First-principles data

Calculations on the reaction [C8H18O3P]* + Ru(tmm)(CO)3 → [C8H18O3P]Ru(tmm)(CO)2* + CO (Ru(tmm)(CO)3 = tricarbonyl(trimethylenemethane)ruthenium) at a full inhibitor layer of octylphosphonic acid (bound by OctPO3H2 + OH* → PC8H18O3* + H2O; 0.7 per nm²) on methylated amorphous SiO2 with 2.8 Si-CH3/nm² and 1.4 OH/nm² (model of SiOCH) (1.45 nm² surface unit cell, gas-phase pressure of 10 Pa) with transition-state theory on optB88-vdW//r²SCAN+rVV10 (remark: not checked against measurements; one patch of a glass that a learned potential made; the separated products may be too high; the slab may have a lower form; with estimated vibrations) yield an Arrhenius activation energy of the gaseous product's desorption step, 250 °C of 0.29 eV and a log10(k_des/s⁻¹) of the gaseous product at 250 °C of 11.2.

Calculations on the reaction C6H17N2Si* + H2 → SiMe2(NMe2)2 + H* at a full inhibitor layer of bis(dimethylamino)dimethylsilane (bound by SiMe2(NMe2)2 → SiC6H17N2* + ½ H2; 0.7 per nm²) on bare Co(0001) (1.47 nm² cell, gas at 10 Pa) with transition-state theory on r²SCAN+rVV10 (remark: this method missed its lab check on layers' densities and losses) yield an Arrhenius activation energy of the gaseous product's desorption step, 250 °C of 1.44 eV, a log10 of the frequency factor for desorption of the gaseous product in s⁻¹ at 250 °C of 20.6 and a log10(k_des/s⁻¹) of the gaseous product at 250 °C of 6.7.

With transition-state theory on optB88-vdW//r²SCAN+rVV10, we obtain for the reaction C5H13O3Si* + H* → C5H14O3Si at a full inhibitor layer of trimethoxy(propyl)silane (bound by Si(nPr)(OMe)3 + H* → SiC5H13O2* + CH4O; 1.6 per nm²) on amorphous Ta2O5 with 4.7 OH per 100 Å² of surface (1.27 nm² surface unit cell) (remark: r2SCAN+rVV10 missed its lab check on layers' densities and losses; one patch of a glass that a learned potential made; other bonds change too; the slab has a lower form) an Arrhenius activation energy of the gaseous product's desorption step, 250 °C of 1.92 eV and a log10(k_des/s⁻¹) of the gaseous product at 250 °C of 2.7.

Calculations on the reaction O-H* + HfI4 → O-HfI3* + HI on amorphous TiO2 with 4.1 OH per 100 Å² of surface (1.46 nm² surface unit cell, gas-phase pressure of 10 Pa) with transition-state theory on HSE06-D3(BJ)//r²SCAN+rVV10 (remark: not checked against measurements; one patch of a glass that a learned potential made) yield an Arrhenius activation energy of the gaseous product's desorption step, 250 °C of 0.55 eV and a log10(k_des/s⁻¹) of the gaseous product at 250 °C of 9.9.